- inward diffusion of O at the C49-TiSi2(021) surface terminated by Si, axes a < c < b, the most weakly bound atom of an adsorbed layer of 4.9 O atoms/nm² (4 per cell), with the others left on the surface, from its most stable site on the surface to that up to 2.37 Å deep: BEEF-vdW + harmonic transition-state theory on rescaled rev-vdW-DF2 geometries and vibrations (remark: not checked against measurements; the real surface would probably be partly covered by its own adatoms) log10 of the rate coefficient in 1/s at 200 °C -10.4, log10 of the rate coefficient in 1/s at 300 °C -6.3, log10 of the rate coefficient in 1/s at 400 °C -3.5